Calculated properties

## C (Fd-3m), Cr on C's site, charge +1, 1 unpaired electron
r2SCAN meta-GGA results
remark: rough, as its electronic state depends on the k-points; sensitive to a small gap between the defect's levels
on-site force constant of Cr (softest direction): 31.7 eV/Å²
on-site force constant of Cr (intermediate direction): 36.5 eV/Å²
on-site force constant of Cr (stiffest direction): 38.6 eV/Å²